Calculated properties

compound, system, theory, net IAO charge on the outer-sphere waters [e]
[GeCl(H2O)2]⁺ dissolved in water, "trigonal pyramid, spin singlet", ωB97M-V/SMD//B3LYP-D4 with 12 explicit outer waters, 0.45
[Hf(C4H3O6)(OH)3(H2O)]²⁻ in aqueous solution, "octahedral, singlet, ligand bound by 1 alcohol O and 1 carboxyl O, protonated at alcohol O; ligand, in any protonation state: L-tartrate", ωB97M-V/SMD//B3LYP-D4 with 12 explicit outer waters, -0.58